| Crystal | Symmetry | System | Theory | Isotropic ¹⁴N hfcc [MHz] | Axial part b of the ¹⁴N hyperfine interaction (A∥ = a_iso + 2b) [MHz] | Quadrupolar coupling constant CQ for nitrogen-14 [MHz] | Site spin magnetisation (Voronoi-cell integration) [electrons] |
|---|---|---|---|---|---|---|---|
| wurtzite AlN | P63mc | Be on Al's site next to Be on Al's site, charge -1, spin 1/2, about Cs symmetry, nucleus: N with 1 Be at 1.84 Å and 3 Al at 1.86 Å, 2.75 Å from the atom with the most spin | PBEsol on HSE06 geometries | 9.40 | 4.95 | 0.75 | 0.098 |